Formula  Space group  System  Method  Remark  Surface energy [J/m2]
(10-11) intermetallic Ni2CuSn4 surface  R-3m, rhombohedral  10.7 Å thick  DFT-r2SCAN  -  0.87
Au2In  I4/mcm  (101) surface, 9.1 Å film  DFT-HSE06  doubtful: it includes the strain energy of another functional's geometry  0.71
(010) intermetallic AgCu5 surface  Cmmm, orthorhombic  16.4 Å thick  DFT-r2SCAN  -  1.85
Ni2CuIn2  P3m1  (11-20) surface, 8.4 Å film  BLYP  doubtful: it includes the strain energy of another functional's geometry  0.47
Sc5Sb4S  I4/mmm  (100) surface, 8.1 Å film  r²SCAN+D3(BJ)-ATM+SOC  doubtful: it includes the strain energy of another functional's geometry  1.18
(110) full-Heusler Ba2AuSb surface  -  14.3 Å thick  DFT-r2SCAN  -  0.50
LaCu2InO4  P-3m1  (11-20) surface, 3.6 Å film  DFT-r2SCAN  -  0.56
KMg2Cd2As3  R-3m  (11-20) surface, 8.8 Å film  DFT-r2SCAN  -  0.52
K4BeP2  R-3m  (11-20) surface, 11.0 Å film  r²SCAN+D3(BJ)-ATM  -  0.42
(10-10) intermetallic CaBi surface  P63/mmc, hexagonal  12.6 Å thick  SG4  doubtful: it includes the strain energy of another functional's geometry  0.55
Zr5Zn4Ga  P4/mmm  (110) surface, 8.7 Å film  DFT-r2SCAN  doubtful: it includes the strain energy of another functional's geometry  1.62
HfN (hafnium nitride)  P63/mmc, hexagonal  (11-20) surface, 7.9 Å thick  DFT-HSE06  doubtful: it includes the strain energy of another functional's geometry  2.64
(110) intermetallic Ir4Rh surface  I4/m, tetragonal  12.8 Å thick  optB88-vdW  doubtful: it includes the strain energy of another functional's geometry  3.37
(110) Li2SiO3 surface  Cmc21, orthorhombic  14.0 Å thick  revTPSS  doubtful: it includes the strain energy of another functional's geometry  0.93
Ta3WC3 (tantalum tungsten carbide)  R3m, rhombohedral  (11-20) surface, 4.6 Å thick  DFT-r2SCAN  -  3.28
(100) intermetallic Y2Zn2Al surface  P4/mbm, tetragonal  13.8 Å thick  WC  doubtful: it includes the strain energy of another functional's geometry  1.54
CsBr2 (cesium bromide)  I4/mmm, tetragonal  (110) surface, 13.8 Å thick  DFT-PBEsol  -  0.08
Mn3Ge (manganese germanide)  P63/mmc, hexagonal  (10-11) surface, 15.0 Å thick  HISS  doubtful: it includes the strain energy of another functional's geometry  0.92
(100) intermetallic PtPd3Ni4 surface  I4/mmm, tetragonal  3.8 Å thick  PET-OMat-S (machine-learned potential)  -  1.77
(100) intermetallic Au7CuAl2 surface  I4/mmm, tetragonal  6.2 Å thick  DFT-HSE06  doubtful: it includes the strain energy of another functional's geometry  0.94
GdPd2Si (gadolinium palladium silicide)  Pnma, orthorhombic  (001) surface, 8.3 Å thick  DFT-PBEsol  -  1.57
MgAl2GeN4  I-42m  (100) surface, 11.3 Å film  PBEsol+D3(BJ)  doubtful: it includes the strain energy of another functional's geometry  4.05
AgCuNiSn  Ama2  (100) surface, 8.7 Å film  DFT (LDA)  doubtful: it includes the strain energy of another functional's geometry  1.26
Ba7Sr4Ca  P-3m1  (10-10) surface, 17.5 Å film  HSE03  doubtful: it includes the strain energy of another functional's geometry  0.37
BaTiPt  P4/nmm  (100) surface, 11.3 Å film  PET-MAD-S 1.6 (machine-learned potential)  -  1.02
KNOF2  Pnma  (100) surface, 3.4 Å film  DFT-PBEsol  -  0.15
(100) intermetallic Au5Cu4Ga2 surface  C2/m, monoclinic  8.6 Å thick  PET-OMat-S (machine-learned potential)  -  1.01
(100) LaRu2SiAs surface  I4mm, tetragonal  8.4 Å thick  DFT-PBEsol  -  1.92
(110) Zn3S2Se surface  Cmc21, orthorhombic  7.6 Å thick  DFT-r2SCAN  -  0.45
SrInP (strontium indium phosphide)  Pnma, orthorhombic  (100) surface, 14.8 Å thick  DFT-PBEsol  -  0.82
(100) intermetallic Ag2Zn8Ga surface  C2/m, monoclinic  6.7 Å thick  PET-OMat-S (machine-learned potential)  -  0.80
NaMg2AlSe4 (sodium magnesium aluminum selenide)  I-42m, tetragonal  (100) surface, 15.7 Å thick  DFT-r2SCAN  -  0.67